1. α-cristobalite SiO2 (101) with silanol number αOH = 4.9 nm⁻² (single silanols), C atom (in C7H12HfNO2; bonded to 3 H and N; one of 2 alike) of the adsorbed product of the step O-Hf(C5H5)(NMe2)2* + H2O2 → O-Hf(C5H5)(NMe2)(OOH)* + HNMe2 (earlier: HfCp(NMe2)3 binds at O-H and loses NMe2 as HNMe2), 0.61 nm⁻² coverage: r2SCAN ΔSCF on r2SCAN+rVV10 geometries (remark: not checked against measurements; the product may have lower forms) shift in C 1s core-electron binding energy (CEBE) from C coordinated to 3 H and one N in an isolated HfCp(NMe2)3 molecule 0.00 eV, initial-state component of the C 1s chemical shift with respect to C with one N and 3 H neighbours in cyclopentadienyl tris(dimethylamino)hafnium vapour 0.37 eV, C 1s final-state shift with respect to C bonded to 3 H and N in the free HfCp(NMe2)3 molecule -0.37 eV